Simulation summary

Within r²SCAN, an isolated [110] nanowire with a diameter of 0.42 nm, made of tantalum(III) nitride in Fm-3m, No. 225 (4 atoms/cell, cell formula Ta2N2) (remark: magnetic here, unlike the bulk, perhaps spuriously) is found to have a mean bond-length relaxation (d_relaxed − d_ideal)/d_ideal from the ideal cut of -8.5 % and a maximum internuclear distance across the wire of 2.7 Å. An isolated [110] nanowire with a diameter of 0.45 nm, made of AlSc in Pm-3m, No. 221 (4 atoms/cell, cell formula Al2Sc2) was studied in r²SCAN (remark: magnetic here, unlike the bulk, perhaps spuriously), where its mean bond-length relaxation (d_relaxed − d_ideal)/d_ideal from the ideal cut equals -4.2 % and its maximum internuclear distance across the wire equals 2.7 Å. Within r²SCAN, an isolated [111] nanowire with a diameter of 0.43 nm, made of tantalum(IV) carbide in Fm-3m, No. 225 (10 atoms/cell, cell formula Ta5C5) (remark: partly reconstructed from the ideal cut; magnetic here, unlike the bulk, perhaps spuriously) is found to have a mean bond-length relaxation (d_relaxed − d_ideal)/d_ideal from the ideal cut of -8.0 % and a maximum internuclear distance across the wire of 3.1 Å. An isolated [100] nanowire with a diameter of 2.05 nm, made of columbium in Im-3m, No. 229 (60 atoms per period) was studied in r²SCAN, where its mean bond-length relaxation (d_relaxed − d_ideal)/d_ideal from the ideal cut equals -1.2 % and its maximum internuclear distance across the wire equals 19.5 Å. An isolated [110] nanowire with a diameter of 0.61 nm, made of nickel in Fm-3m, No. 225 (7 atoms per period) was studied in PBEsol, where its mean bond-length relaxation (d_relaxed − d_ideal)/d_ideal from the ideal cut equals -2.0 % and its maximum internuclear distance across the wire equals 4.7 Å.